* TaMoN in P4/nmm: r2SCAN electronic density of states near the Fermi level (within about 0.2 eV) 0.257 states/eV per atom, modulus of rigidity (Hill average) 178.9 GPa, Young's modulus (Voigt–Reuss–Hill average) 452.8 GPa, elastic stiffness c11 593.1 GPa, elastic stiffness c12 218.8 GPa, elastic stiffness c13 188.8 GPa
* tetragonal tungsten silicide W2Si in I4/mcm, no. 140: HSE06 electronic density of states near the Fermi level (within about 0.2 eV) 0.440 states/eV per atom
* Rh2PdGa in I4/mmm: PBEsol+SOC electronic density of states near the Fermi level (within about 0.2 eV) 1.263 states/eV per atom, Fermi velocity averaged over the Fermi surface 2.147 10⁵ m/s
* trigonal Sn3S3Se2Te in P3m1, no. 156, lattice fixed to that of Zr3S3Se2Te: HSE06 electronic density of states near the Fermi level (within about 0.2 eV) 0.116 states/eV per atom
* rhombohedral La-Cu-Au-Ag compound LaCuAuAg in R3m, no. 160: HSE03 electronic density of states near the Fermi level (within about 0.2 eV) 0.510 states/eV per atom, Fermi velocity averaged over the Fermi surface 5.154 10⁵ m/s
* alpha-Ta2C in P-3m1, +3.6% shear strain between [11-20] and [1-100]: OFR2 electronic density of states near the Fermi level (within about 0.2 eV) 0.240 states/eV per atom, strain energy 8.898 meV atom⁻¹, shearing stress 5.654 GPa
* Mg6ZrSn in Amm2: PBEsol (remark: doubtful) electronic density of states near the Fermi level (within about 0.2 eV) 0.592 states/eV per atom
* hexagonal barium ruthenium iron sulfide BaRuFeS6 in P-6m2, no. 187: PBEsol electronic density of states near the Fermi level (within about 0.2 eV) 0.338 states/eV per atom
* tetragonal Ta-Pd compound TaPd in P4/nmm, no. 129, +1.5% (001) biaxial strain: r2SCAN electronic density of states near the Fermi level (within about 0.2 eV) 0.507 states/eV per atom, Fermi velocity averaged over the Fermi surface 4.714 10⁵ m/s, strain energy 6.970 meV atom⁻¹, average in-plane normal stress (+ tensile, − compressive) 4.557 GPa
* trigonal gold arsenide AuAs in P-3m1, no. 164: SCAN electronic density of states near the Fermi level (within about 0.2 eV) 0.369 states/eV per atom
* orthorhombic Mo-Co compound MoCo2 in Cmcm, no. 63: r2SCAN electronic density of states near the Fermi level (within about 0.2 eV) 1.023 states/eV per atom
* monoclinic SnZr2Se3Te3 in Cm, no. 8: rVV10 electronic density of states near the Fermi level (within about 0.2 eV) 0.375 states/eV per atom, modulus of rigidity (Hill average) 13.86 GPa, Young's modulus (Voigt–Reuss–Hill average) 35.93 GPa, Poisson's ratio (Hill) 0.296
* monoclinic TiSi3Ge4 in Pm, no. 6: LAK electronic density of states near the Fermi level (within about 0.2 eV) 0.229 states/eV per atom
* tetragonal Nb-Mo-Pt-Al compound NbMo4Pt2Al in P-4m2, no. 115, lattice fixed to that of NbMo4Pt2Cu: r²SCAN+SOC electronic density of states near the Fermi level (within about 0.2 eV) 0.767 states/eV per atom
* tetragonal Ir-Cu compound IrCu in P4/nmm, no. 129, lattice fixed to that of AgCu: optB86b-vdW electronic density of states near the Fermi level (within about 0.2 eV) 0.804 states/eV per atom, Fermi velocity averaged over the Fermi surface 3.026 10⁵ m/s
* tetragonal silver telluride Ag3Te2 in P4mm, no. 99: AM05 electronic density of states near the Fermi level (within about 0.2 eV) 0.461 states/eV per atom
* trigonal HfNb3C2N2 in P3m1, no. 156: LDA electronic density of states near the Fermi level (within about 0.2 eV) 0.434 states/eV per atom
* trigonal ordered ZrS1.5Te0.5 in P3m1, no. 156, -0.5% (0001) biaxial strain: TM electronic density of states near the Fermi level (within about 0.2 eV) 0.244 states/eV per atom
* rhombohedral titanium nickel silicide TiNiSi4 in R-3m, no. 166, +1.5% axial strain in the [11-20] direction: PBEsol electronic density of states near the Fermi level (within about 0.2 eV) 0.355 states/eV per atom, strain energy 1.600 meV atom⁻¹, uniaxial stress (tension positive) 2.313 GPa
* MoP2 in C2/m, +1.5% biaxial strain in the (001) plane: HSE06 electronic density of states near the Fermi level (within about 0.2 eV) 0.147 states/eV per atom, strain energy 7.902 meV atom⁻¹, average in-plane normal stress (+ tensile, − compressive) 5.702 GPa
* hexagonal Ti-Zn compound Ti2Zn in P63/mmc, no. 194: PBEsol+SOC electronic density of states near the Fermi level (within about 0.2 eV) 1.736 states/eV per atom
* tetragonal Pd-Mg compound Pd3Mg in I4/mmm, no. 139: HSE12s electronic density of states near the Fermi level (within about 0.2 eV) 0.240 states/eV per atom, Fermi velocity averaged over the Fermi surface 4.958 10⁵ m/s
* tetragonal Y-Zn-Al compound YZn2Al2 in I4/mmm, no. 139: PBEsol+U+SOC electronic density of states near the Fermi level (within about 0.2 eV) 0.263 states/eV per atom
* tetragonal Mg-Nb-Ni compound MgNb2Ni3 in P4/mmm, no. 123, -1.6% (001) biaxial strain: MGGAC electronic density of states near the Fermi level (within about 0.2 eV) 0.626 states/eV per atom
* beta-molybdenum monoboride, +1.6% (001) biaxial strain: r2SCAN electronic density of states near the Fermi level (within about 0.2 eV) 0.466 states/eV per atom, Fermi velocity averaged over the Fermi surface 5.799 10⁵ m/s, strain energy 9.791 meV atom⁻¹, average in-plane normal stress (+ tensile, − compressive) 9.290 GPa
* tetragonal Mg-La-Cu-Ga compound MgLaCuGa2 in I-4m2, no. 119: SOGGA11 electronic density of states near the Fermi level (within about 0.2 eV) 0.484 states/eV per atom
* tetragonal lead copper oxide Pb2CuO4 in I4/mmm, no. 139: HSE06 electronic density of states near the Fermi level (within about 0.2 eV) 0.241 states/eV per atom
* TiVW2N4 in Pmm2: HSE06 electronic density of states near the Fermi level (within about 0.2 eV) 0.258 states/eV per atom
* cubic zirconium antimonide Zr3Sb in Pm-3m, no. 221, lattice fixed to that of Ti3Sb: BEEF-vdW electronic density of states near the Fermi level (within about 0.2 eV) 1.259 states/eV per atom, Fermi velocity averaged over the Fermi surface 3.750 10⁵ m/s, direction-averaged Drude plasma frequency 5.846 eV, ⟨ρλ⟩ (orientational average) 6.600 10⁻¹⁶ Ω m²
* Nd2PtPdP2 in P-6m2, on the lattice of La2PtPdP2: HSE12s electronic density of states near the Fermi level (within about 0.2 eV) 0.244 states/eV per atom, spin polarization P close to the Fermi level 43.78 %, maximum spin magnetic moment on a single atom 3.057 μB
* B3GaP4 in P3m1: r2SCAN electronic density of states near the Fermi level (within about 0.2 eV) 0.057 states/eV per atom
* tetragonal Y-Hf-Zn compound YHfZn4 in P4/mmm, no. 123, lattice fixed to that of YHfCu4: r²SCAN+SOC electronic density of states near the Fermi level (within about 0.2 eV) 0.737 states/eV per atom